First-principles data

CaGa2As2 (space group R-3m), -1% uniaxial strain along [11-20] by PBE => unit-cell edge length a 4.034 Å, lattice constant c 25.27 Å, D_calc 4.634 g/cm3, mean NN distance 2.609 Å, minimum first-shell coordination distance d_min of As 2.542 Å, longest As–neighbour distance in the first coordination sphere 2.554 Å [experiment: unstrained CaGa2As2 (trigonal): density 4.793 g/cm³ (200 K, calculated from X-ray cell)]
SnTeO4 (space group Cmmm, no. 65), at 10 GPa by PBE+D3(BJ) => cell volume per atom 13.1 Å³ per atom
zinc-blende gallium bismide (space group F-43m, no. 216) by MACE-MPA-0 (machine-learned potential) => cell volume per atom 32.5 Å³ per atom
alpha-Sr3P2O8 (space group R-3m, no. 166) by LDA => static dielectric constant κ 18.5